First-principles data

## amorphous InGaZnO4 (cooled at 3 K/ps), Ga atom (neighbours O at 1.85, 1.88, 1.92, 1.94 and 2.23 Å; nearest metal Zn at 2.91 Å; 2.34 Å from the defect) at an O vacancy (charge +2; the missing O was bonded to 2 In and 1 Ga; nearest metals Ga at 2.3 Å, In at 2.5 Å, Zn at 2.6 Å, In at 2.9 Å and Zn at 3.2 Å)
LAK ΔSCF on r2SCAN geometries results
remark: not checked against measurements; a learned potential made the glass; includes a lasting rearrangement of the glass; without the cell's charged background, about 0.2 eV higher per unit of positive charge
Ga 2p core-level shift (CLS) from the mean Ga binding energy in the pristine film: 0.37 eV

## amorphous Ga-Zn mixed oxide with a molar Ga-to-Zn ratio of 1:5, Ga atom (neighbours O at 1.83, 1.83 and 1.85 Å; H at 1.61 Å; nearest metal Zn at 2.89 Å; 1.61 Å from the defect) at an O vacancy holding two H (charge +2; as one H on metal and a hydroxyl; the missing O was bonded to 1 Ga and 3 Zn; nearest metals Ga at 1.8 Å, Zn at 1.9 Å, Zn at 2.5 Å, Ga at 3.2 Å and Zn at 3.2 Å)
HSE06 ΔSCF on r2SCAN geometries results
remark: not checked against measurements; a learned potential made the glass; without the cell's charged background, about 0.2 eV higher per unit of positive charge
Ga 2p core-level shift (CLS) from the mean Ga binding energy in the pristine film: 0.41 eV